Simulation summary

* monoclinic hafnium(IV) oxide [P2_1/c], Nb–Al defect pair (Nb_Hf–Al_Hf), charge -1, spin 1/2, about C1 symmetry, nucleus: Hf with 7 O at 2.03 to 2.25 Å, 3.38 Å from the atom with the most spin: PBEsol on HSE06 geometries (remark: hardly checked against measurements for such a metal; the isotropic part lacks core polarization) isotropic hyperfine coupling constant of ¹⁷⁷Hf 24.1 MHz, ¹⁷⁷Hf anisotropic hyperfine parameter b (A∥ = a + 2b) 0.56 MHz